amorphous InGaZnO4, O atom (bonded to 2 In, 1 Ga and 1 Zn; 2.61 Å from the defect) at an O vacancy holding one H (charge -1; as H on metal; the missing O was bonded to 3 In and 1 Ga; nearest metals In at 1.6 Å, In at 1.8 Å, In at 2.2 Å, Zn at 3.5 Å and Ga at 3.6 Å) by r2SCAN (remark: such values missed their lab check; a learned potential made the glass; metals trap two of the electrons, and in HSE06 such forms are almost never as stable as charge +1) → ¹⁷O quadrupole coupling constant (C_Q) -0.99 MHz, electric field gradient asymmetry parameter 0.67